First-principles data

1. Mg2Cu2Al (Immm): r2SCAN meta-GGA volume-normalized absorption cross section of a small nanosphere in water (400–700 nm) 14 μm²/μm³, volume-normalized absorption cross section of a small nanosphere in water (700–1350 nm) 3.5 μm²/μm³
2. Y2Cu3AuGa4 (P-4m2): r2SCAN meta-GGA volume-normalized absorption cross section of a small nanosphere in water (400–700 nm) 24 μm²/μm³, volume-normalized absorption cross section of a small nanosphere in water (700–1350 nm) 4.7 μm²/μm³
3. Ti2PtAl (Immm): r2SCAN meta-GGA volume-normalized absorption cross section of a small nanosphere in water (400–700 nm) 15 μm²/μm³, volume-normalized absorption cross section of a small nanosphere in water (700–1350 nm) 6.6 μm²/μm³
4. YbC2 (I4/mmm): r2SCAN meta-GGA volume-normalized absorption cross section of a small nanosphere in water (400–700 nm) 31 μm²/μm³, volume-normalized absorption cross section of a small nanosphere in water (700–1350 nm) 13 μm²/μm³
5. Pt2AuZn (P4/mmm): r2SCAN meta-GGA volume-normalized absorption cross section of a small nanosphere in water (400–700 nm) 19 μm²/μm³, volume-normalized absorption cross section of a small nanosphere in water (700–1350 nm) 5.5 μm²/μm³
6. Ba2Pd6ZnAs (C2/m): r2SCAN meta-GGA volume-normalized absorption cross section of a small nanosphere in water (400–700 nm) 17 μm²/μm³, volume-normalized absorption cross section of a small nanosphere in water (700–1350 nm) 5.3 μm²/μm³
7. LuZrGe4 (Amm2): r2SCAN meta-GGA volume-normalized absorption cross section of a small nanosphere in water (400–700 nm) 13 μm²/μm³, volume-normalized absorption cross section of a small nanosphere in water (700–1350 nm) 4.0 μm²/μm³
8. Ca4Au2N (I4/mmm): r2SCAN meta-GGA volume-normalized absorption cross section of a small nanosphere in water (400–700 nm) 33 μm²/μm³, volume-normalized absorption cross section of a small nanosphere in water (700–1350 nm) 7.8 μm²/μm³
9. BiIn4Te3 (I4/mmm): r2SCAN+rVV10 volume-normalized absorption cross section of a small nanosphere in water (400–700 nm) 13 μm²/μm³, volume-normalized absorption cross section of a small nanosphere in water (700–1350 nm) 8.2 μm²/μm³
10. Ta2Nb3Ru3 (R3m): r2SCAN meta-GGA volume-normalized absorption cross section of a small nanosphere in water (400–700 nm) 8.1 μm²/μm³, volume-normalized absorption cross section of a small nanosphere in water (700–1350 nm) 2.7 μm²/μm³
11. NbCuSi (P4/nmm): r2SCAN meta-GGA volume-normalized absorption cross section of a small nanosphere in water (400–700 nm) 11 μm²/μm³, volume-normalized absorption cross section of a small nanosphere in water (700–1350 nm) 4.5 μm²/μm³
12. YNiGa3 (I-4m2): r2SCAN meta-GGA volume-normalized absorption cross section of a small nanosphere in water (400–700 nm) 14 μm²/μm³, volume-normalized absorption cross section of a small nanosphere in water (700–1350 nm) 7.2 μm²/μm³